DFT results

DFT-PBEsol gives the band of the umbrella of GeH3 bonded to Si (mixed with the umbrella of GeH3 bonded to Ge; one mode per cell) at the reacting site after the step Ge2H6(g) → GeH3* + GeH3* (at neighbouring atoms of two dimers in one row (bare Si and bare Ge)) on otherwise H-covered Si(001)-2×1 (2.4 nm² cell) (remark: not checked against measurements; the product may have lower forms) an integrated IR absorption intensity per cell, polarised along the surface normal of 140 km/mol.

r²SCAN+rVV10 gives the band of the skeletal bend at Hf bonded to seven O (mixed with the Mo-C stretch of C bonded to Mo and O; one mode per cell) at the reacting site after the step Mo(CO)6 → Mo(CO)5* + CO on (1̄11) facet of monoclinic HfO₂ hydroxylated to 2.3 terminal and 2.3 bridging OH sites per nm² (computational cell 1.3 nm² in area) (remark: not checked against measurements; the product may have lower forms) an integrated IR absorption intensity per cell, polarised along the surface normal of 6.9 km/mol.

DFT-PBEsol predicts that the band of the antisymmetric Si-C stretch of CH3 bonded to Si (mixed with the skeletal bend at Si bonded to two C, Cl and O; rock of CH3 bonded to Si; one mode per cell) at the reacting site after the step O-H* + SiMe3Cl → O-SiMe2Cl* + CH4 on a-SiO₂ with 4.1 surface OH sites per nm² (computational cell 1.5 nm² in area) (remark: not checked against measurements; one small patch, and a learned potential made the glass; the product may have lower forms) has an integrated IR absorption intensity per cell, polarised along the surface normal of 0.1 km/mol.

r²SCAN+rVV10 gives the band of the wag of SiH2 bonded to I and N (one mode per cell) at the reacting site after the step N-H* + SiH2I2 → N-SiH2I* + HI on (0001) face of beta-Si₃N₄ carrying 6.0 NH₂ sites and 6.0 NH sites per nm² (computational cell 1.5 nm² in area) (remark: not checked against measurements; the product may have lower forms) an integrated IR absorption intensity per cell, polarised along the surface normal of 36 km/mol.